First-principles data

| formula | symmetry | case | theory | minimum O-Au distance [angstrom] | d(O–nearest ideal Au site) [angstrom] | site-to-site distance d for the O jump [angstrom] |
|---|---|---|---|---|---|---|
| Au | Fm-3m, no. 225 | O(i) migration, at the highest saddle for diffusion in three dimensions, O next to 6 Au | DFT-r2SCAN | 2.16 | 1.78 | 1.77 |